monoclinic ZrO2 (P21/c), Se on O's site, on the O site with 3 Zr neighbours at a mean 2.09 Å, net spin 1 μB at charge +3 and 0 μB at charge +2
functional: DD-r2SCAN
remark: it has rearranged away from the named sites; one charge is never the lowest (negative U); the host also self-traps holes; such values missed their lab check
vertical emission energy if radiative (hole capture at charge +2): 0.73 eV
vertical photoionization energy (hole release from charge +3): 2.78 eV

monoclinic HfO2, substitutional W impurity at the Hf site adjacent to interstitial H, net spin 1 μB at charge 0 and 2 μB at charge -1
functional: HISS
remark: the host also self-traps holes; such values missed their lab check
vertical emission energy if radiative (hole capture at charge -1): 3.77 eV
vertical photoionization energy (hole release from charge 0): 6.57 eV